DFT results

crystal  case  method  remark  result
clean Si(100)-p(2×2) surface with asymmetric dimers  O atom (bonded to C) of intact adsorbed COS, at a coverage of 0.85/nm²  HSE06 ΔSCF on r2SCAN+rVV10 geometries  its lab check passed, but had no case like this; partly dissociated, with a bond stretched by over 18%; less sure, as electrons probably drifted into a level that the hole pulls down  E_B(O 1s) (adsorbate-free surface E_vac = 0, calibrated to one experimental line) 536.22 eV
a-Ta2O5 (4.7 OH/nm²)  reaction O-H* + Hf(NMe2)4 → O-Hf(NMe2)3* + HNMe2 (Hf(NMe2)4 = tetrakis(dimethylamido)hafnium) at a full inhibitor layer of butanethiol (bound by BuSH + OH* → C4H9S* + H2O; 3.1 per nm²), less one molecule per cell,, in-plane cell area 1.27 nm², pressure of the gas 10 Pa  transition-state theory on rev-vdW-DF2//r2SCAN+rVV10  not checked against measurements; an upper limit; one patch of a glass that a learned potential made; other bonds change too; the slab has a lower form; with estimated vibrations  E_a for desorption of the gaseous product (Arrhenius, 250 °C) 1.44 eV; log10(k_des/s⁻¹) of the gaseous product at 250 °C 4.4
the reaction CH2C(C)CH2* + O* → CH2C(C)CH* + OH* on Ru(0001)  -  r2SCAN+rVV10//rev-vdW-DF2  the same calculation in rev-vdW-DF2 missed its lab check  energy barrier measured from the isolated adsorbed reactants 1.84 eV
a-Al2O3 (7.2 OH/nm²)  reaction [C5H7O2]* + Mo(C6H6)2 → [C5H7O2]Mo(C6H6)* + C6H6 at a full inhibitor layer of acetylacetone (enol) (bound by Hacac + OH* → C5H7O2* + H2O; 3.6 per nm²), less one molecule per cell,, in-plane cell area 1.11 nm², pressure of the gas 10 Pa  transition-state theory on rev-vdW-DF2//r2SCAN+rVV10  not checked against measurements; a lower path may exist; an unconfirmed saddle; one patch of a glass that a learned potential made; the slab has a lower form; with estimated vibrations  Arrhenius activation energy for reaction from the adsorbed state (250 °C) 2.30 eV; log10 of the first-order rate constant for reaction of the adsorbed species, in s⁻¹, at 250 °C -8.7; log10 of the reverse rate constant in s⁻¹ at 250 °C 0.7